DFT results

With GGA-PBEsol, we obtain for the point defect Ni_Ag in AgBaSb in P63/mmc (1 out of 8) (remark: doubtful: the moment doesn't fit the electron count, so bands are partly filled on this k-mesh) a net spin moment of the cell of 0.531 μB and a largest spin moment on one atom of 0.228 μB.
Calculations on Mg3Y3PdCu2 in P-62m with GGA-PBEsol yield a lowest optical phonon at the zone centre (negative if imaginary) of 86.93 cm⁻¹.
Calculations on AgGaSTe in Cc with mBEEF yield a calculated band gap of 1.04 eV.
With LDA, we obtain for the (110) GeIrMgRu surface in F-43m (6.4 Å thick film) a work function of 4.43 eV.
Calculations on the point defect Ga_Bi in Bi2O2Se (bismuth oxyselenide) in I4/mmm (doped with 25% gallium) with r2SCANh yield a calculated widest gap near the Fermi level of 1.507 eV and a calculated gap between filled and empty levels of 1.507 eV.
With rVV10, we obtain for the point defect V_Sb (q = 0) (site 2 of 2) in BiInSb2Te6 in P1 (30-atom host supercell, chemical potentials taken from the elemental phases) a formation energy of 1.87 eV.
With PBEsol+DMFT, we obtain for CoNi2Sb in P4/mmm a largest lasting moment of a d shell in the paramagnet of 0.316 μB and a largest instantaneous moment of a d shell of 1.431 μB.
With r2SCAN+rVV10, we obtain for the point defect Ga_Sn in PbS2Sn in R3m (1 out of 7) a lattice constant a of 3.985 Å, a lattice constant c of 22.29 Å, a mean distance from the doped site to its 6 nearest neighbours of 2.789 Å and a change in volume per atom of -2.322 %.
Calculations on the point defect Se_Pb (q = 0) (next to 4 S and 2 Te) in ordered PbS0.625Se0.125Te0.25 in P2/m (32-atom host supercell, chemical potentials taken from the elemental phases) with r²SCAN yield a formation energy of 2.01 eV.
Calculations on Ir substituting for Rh in LaRhNiAl2 in Cmme (1 in 6) with BLYP yield a density of states within about 0.4 eV of the Fermi level of 0.655 states/eV per atom.
Calculations on ordered Ba1.5Ca0.5LaNbO6 in Pm with r²SCAN yield a formation energy of -3.33 eV/atom.
Calculations on In substituting for Ge in Ge3P4 in P-43m (1 in 24) with N12 (remark: doubtful: it includes the strain energy of another functional's geometry) yield a substitution energy of 0.73 eV.
With AM05, we obtain for the point defect K_La in Al2CFe2La2 in C2/m (1 out of 8) a density of states within about 0.4 eV of the Fermi level of 0.789 states/eV per atom.
Calculations on the (111) InTi3 surface in Pm-3m (9.5 Å thick film) with r2SCAN+SOC yield a work function of 4.36 eV.
Calculations on Ge substituting for Ga (site 5 of 5) in Ga5AlAsSb5 in Pm (1 in 20) with r²SCAN yield a lattice constant a of 7.444 Å, a lattice constant b of 4.304 Å, a lattice constant c of 10.51 Å, a mean distance from the doped site to its 4 nearest neighbours of 2.651 Å and a change in volume per atom of 0.619 %.
Calculations on CoPt8 in I4/mmm with MACE-MPA-0 (machine-learned potential) (remark: without LO-TO splitting) yield a highest zone-center phonon of 173 cm-1.